Simulation summary

C10H10CoI (Cmcm) was studied in r²SCAN+rVV10, where its mh* (∥ c) equals 4.6 m0, its b-axis hole mass mh,b equals 7.0 m0 and its effective mass of holes in the a direction equals 9.4 m0.